According to DFT (r2SCAN), HfV$_3$Si$_4$ (space group Pmm2, #25) has a computed band gap of 0.00 eV.
At the DFT (PBE) level, CaFeCoAs2 (space group I-4m2, no. 119) shows a formation enthalpy of -0.57 eV per atom.
According to optB88-vdW, Hf$_3$Ti$_2$NbN$_6$ (space group Amm2, #38) (uniaxial strain ∥ [100]: +4.5%) has a V/N of 11.3 Å³ per atom.
According to DFT (LDA), WMoN2 (space group Pmm2) (+3% shear strain between [001] and [100]) has a DOS near E$_F$ (about ±0.2 eV) of 0.518 states/eV per atom.
At the DFT (LDA) level, SrCuNiAs$_2$ (space group I$\bar{4}$m2, #119) (+3% strain along [100], no Poisson relaxation) (remark: doubtful: it includes the strain energy of another functional's geometry) shows a strain energy E$_s$ of 17.40 meV atom⁻¹.
According to DFT (PBEsol), Ti2SiGe (space group Pmmm) (at 20 GPa) has a Fermi-level density of states of 0.482 states/eV per atom.
According to r2SCAN+D3(BJ), Cs$_2$AuPI$_6$ (space group P4/mmm, #123) (remark: doubtful: the k-mesh, or the interpolation on it, may be too coarse) has a DOS near E$_F$ (about ±0.2 eV) of 0.155 states/eV per atom.
According to revPBE+D3(BJ), Sr5Bi3 (space group P63/mcm) has a DOS near E$_F$ (about ±0.4 eV) of 0.311 states/eV per atom.
At the DFT (PBEsol) level, MoC (space group F-43m) (on the lattice of TaC) shows a DOS near E$_F$ (about ±0.2 eV) of 0.721 states/eV per atom.
According to DFT (LDA), WMo (space group Cmmm, #65) (+4.5% biaxial strain parallel to (010)) has a DOS near E$_F$ (about ±0.2 eV) of 0.584 states/eV per atom, a ⟨v$_F$⟩ of 7.645 10⁵ m/s, a strain energy E$_s$ of 89.03 meV atom⁻¹ and an average in-plane stress (tensile positive) of 19.01 GPa.
At the DFT (r2SCAN) level, Y$_2$MnCoO$_6$ (space group P$\bar{6}$m2, #187) (+1% biaxial strain parallel to (11$\bar{2}$0)) (remark: not the ground state) shows a computed band gap of 0.00 eV.
At the DFT (PBE) level, Fe$_7$NiB$_4$ (space group Amm2, #38) (under 2.5 GPa pressure) shows a unit-cell parameter a of 4.209 Å, a unit-cell edge length b of 7.101 Å, a lattice parameter c of 7.139 Å, a calculated density of 7.673 g/cm³ and an average nearest-neighbor distance of 2.113 Å.
According to SevenNet-l3i5 (machine-learned potential), Fe$_5$Co$_3$Ni$_2$ (space group Cmmm, #65) (remark: without LO-TO splitting) has a highest Γ-point phonon frequency of 269 cm^-1.
According to DFT (PBE), a 2D form of Mo$_3$Se$_5$S has a unit-cell parameter a of 5.705 Å, an average nearest-neighbor distance of 2.483 Å and a height difference Δz between the highest and lowest atoms of 3.390 Å.
According to DFT (PBE), Nb3Ru2CoGe3 (space group Ima2) has a net magnetization of 0.00 μ_B/atom.
According to DFT (r2SCAN), AlB2-type zirconium diboride (uniaxial strain ∥ [11$\bar{2}$0]: +2.4%) has a softest optical mode frequency at q = 0 (negative if unstable) of 437.7 cm^-1.